{"formula": "bare α-quartz SiO2(0001), closed by siloxane bridges", "case": "band of the N-C stretch of CH3 bonded to N (mixed with the C-C stretch of CH3 bonded to C; rock of CH3 bonded to C; 4 modes per cell) at the reacting site after the step Hf(NEtMe)4 → Hf(NEtMe)3* + NEtMe*, 1.4 nm² supercell", "xc": "r2SCAN+rVV10", "remark": "not checked against measurements; the product may have lower forms", "infrared intensity (per cell, field normal to the surface) [km/mol]": 21}